Simulation summary

Task: estimate the r2SCAN result for Ti3NbPd (C2/m).
Answer: electrons per atom (filled shells, Ti 3d) 2.9, band centre from the Fermi level (filled shells, Ti 3d) -1.28 eV, electrons per atom (filled shells, Nb 4d) 4.5, band centre from the Fermi level (filled shells, Nb 4d) -1.60 eV, electrons per atom (filled shells, Pd 4d) 9.2 and band centre from the Fermi level (filled shells, Pd 4d) -3.86 eV

Q: What does r2SCAN give for Mg2RhCu3 (R-3m)?
A: The electrons per atom (filled shells, Rh 4d) is 8.8, the band centre from the Fermi level (filled shells, Rh 4d) is -2.13 eV, the electrons per atom (filled shells, Cu 3d) is 9.8 and the band centre from the Fermi level (filled shells, Cu 3d) is -2.97 eV.

Q: What does r2SCAN give for Ce2Ni5Zn2 (R-3m)?
A: The electrons per atom (filled shells, Ce 5d) is 2.9, the band centre from the Fermi level (filled shells, Ce 5d) is -2.71 eV, the electrons per atom (filled shells, Ce 4f) is 1.1, the band centre from the Fermi level (filled shells, Ce 4f) is -0.87 eV, the electrons per atom (filled shells, Ni 3d) is 8.9 and the band centre from the Fermi level (filled shells, Ni 3d) is -2.03 eV.

Task: estimate the r2SCAN result for Rh2GeAs (P21/m).
Answer: electrons per atom (filled shells, Rh 4d) 8.3, band centre from the Fermi level (filled shells, Rh 4d) -3.06 eV, electrons per atom (filled shells, Ge 4s) 1.4, band centre from the Fermi level (filled shells, Ge 4s) -9.26 eV, electrons per atom (filled shells, Ge 4p) 2.6 and band centre from the Fermi level (filled shells, Ge 4p) -3.91 eV

Task: estimate the r2SCAN result for Pd6Al2Ge (P42/mnm).
Answer: electrons per atom (filled shells, Pd 4d) 9.3, band centre from the Fermi level (filled shells, Pd 4d) -3.33 eV, electrons per atom (filled shells, Al 3p) 2.1, band centre from the Fermi level (filled shells, Al 3p) -3.89 eV, electrons per atom (filled shells, Ge 4s) 1.3 and band centre from the Fermi level (filled shells, Ge 4s) -9.87 eV

Task: estimate the r2SCAN result for La3Ga3Si (Imm2).
Answer: electrons per atom (filled shells, Ga 4p) 2.2, band centre from the Fermi level (filled shells, Ga 4p) -2.03 eV, electrons per atom (filled shells, Si 3p) 2.8 and band centre from the Fermi level (filled shells, Si 3p) -2.75 eV

Q: What does r2SCAN+rVV10 give for CsRb2Sb2Br9 (P-3m1)?
A: The electrons per atom (filled shells, Sb 5p) is 2.2, the electrons per atom (filled shells, Br 4p) is 5.5 and the band centre from the valence band top (filled shells, Br 4p) is -2.50 eV.

Task: estimate the r2SCAN+U+rVV10 result for RbMnInCl4 (P21/m).
Answer: electrons per atom (filled shells, Rb 4p) 6.0, band centre from the valence band top (filled shells, Rb 4p) -9.83 eV, electrons per atom (filled shells, Mn 3d) 5.2, band centre from the valence band top (filled shells, Mn 3d) -3.05 eV, electrons per atom (filled shells, In 5s) 1.9 and band centre from the valence band top (filled shells, In 5s) -2.11 eV

Task: estimate the r2SCAN result for CrAu14Ge (Amm2).
Answer: electrons per atom (filled shells, Ge 4p) 2.9 and band centre from the Fermi level (filled shells, Ge 4p) -4.09 eV

Q: What does r2SCAN give for MnAlCm3S7 (P63)?
A: The electrons per atom (filled shells, S 3p) is 4.7 and the band centre from the valence band top (filled shells, S 3p) is -2.75 eV.

Q: What does r2SCAN+U+rVV10 give for Cs3CoCl5 (I4/mcm)?
A: The electrons per atom (filled shells, Cs 5p) is 6.0, the band centre from the valence band top (filled shells, Cs 5p) is -6.28 eV, the electrons per atom (filled shells, Co 3d) is 7.2, the band centre from the valence band top (filled shells, Co 3d) is -2.78 eV, the electrons per atom (filled shells, Cl 3p) is 5.7 and the band centre from the valence band top (filled shells, Cl 3p) is -1.36 eV.

Task: estimate the r2SCAN+rVV10 result for C7H12N4O5 (P21).
Answer: electrons per atom (filled shells, N 2p) 3.2 and band centre from the valence band top (filled shells, N 2p) -4.89 eV

Q: What does r2SCAN give for MgPd3Ga (Cmcm)?
A: The electrons per atom (filled shells, Pd 4d) is 9.4, the band centre from the Fermi level (filled shells, Pd 4d) is -3.15 eV, the electrons per atom (filled shells, Ga 4s) is 1.2, the band centre from the Fermi level (filled shells, Ga 4s) is -7.26 eV, the electrons per atom (filled shells, Ga 4p) is 2.4 and the band centre from the Fermi level (filled shells, Ga 4p) is -3.74 eV.

Task: estimate the r2SCAN result for La3RhSn2 (Pnma).
Answer: electrons per atom (filled shells, Sn 5s) 1.3, band centre from the Fermi level (filled shells, Sn 5s) -7.14 eV, electrons per atom (filled shells, Sn 5p) 2.9 and band centre from the Fermi level (filled shells, Sn 5p) -1.72 eV

Task: estimate the r2SCAN result for FeCuSb6 (C2/m).
Answer: electrons per atom (filled shells, Fe 3d) 7.1, band centre from the Fermi level (filled shells, Fe 3d) -1.62 eV, electrons per atom (filled shells, Cu 3d) 9.7, band centre from the Fermi level (filled shells, Cu 3d) -3.95 eV, electrons per atom (filled shells, Sb 5s) 1.7 and band centre from the Fermi level (filled shells, Sb 5s) -9.46 eV

Task: estimate the r2SCAN+rVV10 result for C10H10N2NiS8 (P21/c).
Answer: electrons per atom (filled shells, N 2p) 2.9, band centre from the valence band top (filled shells, N 2p) -6.93 eV, electrons per atom (filled shells, H 1s) 0.6, band centre from the valence band top (filled shells, H 1s) -5.63 eV, electrons per atom (filled shells, Ni 3d) 8.7 and band centre from the valence band top (filled shells, Ni 3d) -2.23 eV

Q: What does r2SCAN give for TaFe6P4 (P-6m2)?
A: The electrons per atom (filled shells, Ta 5d) is 4.1, the band centre from the Fermi level (filled shells, Ta 5d) is -3.57 eV, the electrons per atom (filled shells, Fe 3d) is 6.9, the band centre from the Fermi level (filled shells, Fe 3d) is -2.64 eV, the electrons per atom (filled shells, P 3p) is 3.7 and the band centre from the Fermi level (filled shells, P 3p) is -5.74 eV.

Task: estimate the r2SCAN result for Ni4Pd3Pt2 (C2/m).
Answer: electrons per atom (filled shells, Ni 3d) 8.7, band centre from the Fermi level (filled shells, Ni 3d) -2.15 eV, electrons per atom (filled shells, Pd 4d) 9.3, band centre from the Fermi level (filled shells, Pd 4d) -3.20 eV, electrons per atom (filled shells, Pt 5d) 9.0 and band centre from the Fermi level (filled shells, Pt 5d) -3.47 eV

Q: What does r2SCAN+rVV10 give for C12H12AgN3O5 (P-1)?
A: The electrons per atom (filled shells, N 2p) is 3.1, the band centre from the valence band top (filled shells, N 2p) is -5.18 eV, the electrons per atom (filled shells, H 1s) is 0.7 and the band centre from the valence band top (filled shells, H 1s) is -6.23 eV.

Q: What does r2SCAN give for molybdenum mononitride (MoN) (Pm-3m)?
A: The electrons per atom (filled shells, Mo 4d) is 4.4, the band centre from the Fermi level (filled shells, Mo 4d) is -3.46 eV, the electrons per atom (filled shells, N 2p) is 4.0 and the band centre from the Fermi level (filled shells, N 2p) is -4.47 eV.

Task: estimate the r2SCAN+rVV10 result for La2CuTe4 (P21).
Answer: electrons per atom (filled shells, La 5d) 2.0, electrons per atom (filled shells, La 4f) 0.2, band centre from the Fermi level (filled shells, La 4f) -2.12 eV, electrons per atom (filled shells, Cu 3d) 9.8, band centre from the Fermi level (filled shells, Cu 3d) -3.00 eV and electrons per atom (filled shells, Te 5s) 1.7

Task: estimate the r2SCAN+rVV10 result for KSrInCl6 (P-31c).
Answer: electrons per atom (filled shells, K 3p) 6.0, band centre from the valence band top (filled shells, K 3p) -10.83 eV, electrons per atom (filled shells, In 5s) 0.8, band centre from the valence band top (filled shells, In 5s) -5.62 eV, electrons per atom (filled shells, In 5p) 1.4 and electrons per atom (filled shells, Cl 3p) 5.6

Q: What does r2SCAN give for La2IrPtZn4 (Amm2)?
A: The electrons per atom (filled shells, La 5d) is 2.6, the band centre from the Fermi level (filled shells, La 5d) is -2.69 eV, the electrons per atom (filled shells, La 4f) is 0.2, the band centre from the Fermi level (filled shells, La 4f) is -1.83 eV, the electrons per atom (filled shells, Ir 5d) is 8.4 and the band centre from the Fermi level (filled shells, Ir 5d) is -2.47 eV.

Task: estimate the r2SCAN result for AcSi3N5 (P212121).
Answer: electrons per atom (filled shells, N 2p) 4.4 and band centre from the valence band top (filled shells, N 2p) -3.19 eV

Task: estimate the r2SCAN+rVV10 result for C6H10N4O6 (C2/c).
Answer: electrons per atom (filled shells, N 2p) 2.9 and band centre from the valence band top (filled shells, N 2p) -7.39 eV

Q: What does r2SCAN give for Sr2ZnO2BrCl (I4mm)?
A: The electrons per atom (filled shells, Zn 3d) is 9.9, the band centre from the valence band top (filled shells, Zn 3d) is -6.20 eV, the electrons per atom (filled shells, O 2p) is 5.4, the band centre from the valence band top (filled shells, O 2p) is -2.97 eV, the electrons per atom (filled shells, Br 4p) is 5.7 and the band centre from the valence band top (filled shells, Br 4p) is -3.79 eV.

Q: What does r2SCAN+U give for BaCr2Nb2O11 (C2)?
A: The electrons per atom (filled shells, Ba 5p) is 5.9, the band centre from the valence band top (filled shells, Ba 5p) is -12.02 eV, the electrons per atom (filled shells, Cr 3d) is 3.9, the band centre from the valence band top (filled shells, Cr 3d) is -4.85 eV, the electrons per atom (filled shells, Nb 4d) is 2.5 and the band centre from the valence band top (filled shells, Nb 4d) is -5.29 eV.

Task: estimate the r2SCAN result for CrFeAs (F-43m).
Answer: electrons per atom (filled shells, As 4p) 4.0 and band centre from the Fermi level (filled shells, As 4p) -4.38 eV

Q: What does r2SCAN+U give for La9Ni5O19 (Fmm2)?
A: The electrons per atom (filled shells, La 5d) is 1.2, the band centre from the valence band top (filled shells, La 5d) is -3.12 eV, the electrons per atom (filled shells, La 4f) is 0.2, the band centre from the valence band top (filled shells, La 4f) is -2.27 eV, the electrons per atom (filled shells, Ni 3d) is 8.2 and the band centre from the valence band top (filled shells, Ni 3d) is -3.17 eV.

Task: estimate the r2SCAN result for Ca2AgF6 (P42/mnm).
Answer: electrons per atom (filled shells, Ag 4d) 9.3, band centre from the valence band top (filled shells, Ag 4d) -2.39 eV, electrons per atom (filled shells, F 2p) 5.8 and band centre from the valence band top (filled shells, F 2p) -2.78 eV

Task: estimate the r2SCAN result for Ta3CAs (Cmcm).
Answer: electrons per atom (filled shells, As 4p) 3.6 and band centre from the Fermi level (filled shells, As 4p) -5.37 eV

Task: estimate the r2SCAN result for Co2Ni2Rh (C2/m).
Answer: electrons per atom (filled shells, Co 3d) 7.7, band centre from the Fermi level (filled shells, Co 3d) -2.97 eV, electrons per atom (filled shells, Ni 3d) 8.8, band centre from the Fermi level (filled shells, Ni 3d) -2.35 eV, electrons per atom (filled shells, Rh 4d) 8.4 and band centre from the Fermi level (filled shells, Rh 4d) -3.28 eV